bare Si(100), with buckled dimers (p(2×2)) versus amorphous Si3N4 with 4.3 NH2 and 4.3 NH per nm², initial uptake of GeH4 with no inhibitor, precursor pressure at the surface 10 Pa
functional: transition-state theory on rev-vdW-DF2//r2SCAN+rVV10 (no better than guessing on published processes)
remark: this method missed its lab check on sticking probabilities; first steps on ideal surfaces, not a film's selectivity; one patch of a glass that a learned potential made; the limits are for a further step that takes 1 s or no time; the slab has a lower form; this approach missed its lab check on selectivity; uptake on bare Si may be too low
decadic logarithm of the rate of uptake on adsorbate-free Si normalised to that on Si$_3$N$_4$ (lower bound, 400 °C): 5.8
decadic logarithm of the rate of uptake on adsorbate-free Si normalised to that on Si$_3$N$_4$ (lower bound, 500 °C): 4.9
decadic logarithm of the rate of uptake on adsorbate-free Si normalised to that on Si$_3$N$_4$ (lower bound, 600 °C): 3.5
upper limit of log10 selectivity (ratio of uptake rates) for bare Si over Si$_3$N$_4$ at 400 °C: 12.6
upper limit of log10 selectivity (ratio of uptake rates) for bare Si over Si$_3$N$_4$ at 500 °C: 11.0
upper limit of log10 selectivity (ratio of uptake rates) for bare Si over Si$_3$N$_4$ at 600 °C: 8.9